DFT results

NbRu2Cu (P4/mmm), neutral Cu-on-Nb antisite, 32-atom cell by BEEF-vdW -> near-Fermi-level density of states (DOS, window half-width ≈ 0.4 eV) 1.046 states/eV per atom
cubic Co7Cr (#225), Mo incorporated on the Cr sublattice (Mo_{Cr}), sublattice concentration 1/4 by MS0 -> near-Fermi-level density of states (DOS, window half-width ≈ 0.4 eV) 0.569 states/eV per atom, spin polarisation near the Fermi level 38.47 %, total spin moment ms of the cell 51.86 μ_B, maximum site-projected spin moment 2.379 μ_B
Ba2Ir3O9 (I23) by hybrid DFT (HSE06) -> near-Fermi-level density of states (DOS, window half-width ≈ 0.4 eV) 0.334 states/eV per atom
monoclinic Ru2Sr2As2N (#12), Sb incorporated on the As sublattice (Sb_{As}), sublattice concentration 1/8 by HSEsol -> near-Fermi-level density of states (DOS, window half-width ≈ 0.4 eV) 0.387 states/eV per atom
orthorhombic Al2Ni5CoNb4 (#38) by DFT (r2SCAN) -> near-Fermi-level density of states (DOS, window half-width ≈ 0.4 eV) 1.173 states/eV per atom
orthorhombic MoVB2 (#26) by hybrid DFT (HSE06) -> near-Fermi-level density of states (DOS, window half-width ≈ 0.4 eV) 0.349 states/eV per atom, Hill-averaged shear modulus GH 229.0 GPa, Young's modulus (Voigt–Reuss–Hill average) 555.9 GPa, highest Γ-point phonon frequency of the simulation cell 745.7 cm⁻¹, energy of mixing ΔE_mix (reference states: VB and MoB, both in space group Pnma) -24.25 meV per atom, νH 0.213
rhombohedral AlGa3Zn3 (#148), neutral Zn antisite on the Ga site (Zn_{Ga}), calculated in a cell of 28 atoms by optPBE-vdW -> near-Fermi-level density of states (DOS, window half-width ≈ 0.4 eV) 0.305 states/eV per atom
Y2HfZrN4 (P2/m), neutral Y-on-Hf antisite, 32-atom cell by hybrid DFT (HSE06) -> near-Fermi-level density of states (DOS, window half-width ≈ 0.4 eV) 0.176 states/eV per atom
rhombohedral VTi3Te6 (#148), neutral Te antisite on the Ti site (Te_{Ti}) (7-fold site), calculated in a cell of 30 atoms by WC -> near-Fermi-level density of states (DOS, window half-width ≈ 0.4 eV) 0.722 states/eV per atom, spin polarisation near the Fermi level 22.30 %, total spin moment ms of the cell 8.629 μ_B, maximum site-projected spin moment 2.203 μ_B
AgZnGa (I4mm) by DFT (LDA) -> near-Fermi-level density of states (DOS, window half-width ≈ 0.4 eV) 0.238 states/eV per atom
tetragonal Ta3Ti5N4 (#99), Nb incorporated on the Ti sublattice (Nb_{Ti}) (site 1 of 5), sublattice concentration 1/20 by r2SCAN+SOC -> near-Fermi-level density of states (DOS, window half-width ≈ 0.4 eV) 0.635 states/eV per atom
orthorhombic NiSbAs (#31), neutral Ni antisite on the As site (Ni_{As}), calculated in a cell of 24 atoms by DFT (PBEsol) -> near-Fermi-level density of states (DOS, window half-width ≈ 0.4 eV) 0.457 states/eV per atom